Computed values

When NiAl(001) film on GaAs(001) substrate, Te on the As site at the interface (1.56 × 10¹⁴ atoms per square centimeter) is calculated with HSE06 hybrid DFT (remark: a coarse k-mesh; a lone dopant may differ; an idealized interface; the same calculation in r2SCAN failed its lab check on Si and Ge), the shift of the electron barrier (doped less clean) is -0.26 eV.
We ran dielectric-dependent PBE0 on an a-Ho₀.₇Ti₀.₃O₁.₂N₀.₃ gate dielectric on GaN (remark: a learned potential made the glass; 4f levels left out) and found that its computed insulator gap is 4.286 eV.